Task: estimate the HSE06+SOC result for ordered W₀.₅Mo₀.₅S₂ (Cmm2).
Answer: undoped thermopower S at 900 K with relaxation time inversely proportional to the DOS 626 μV K⁻¹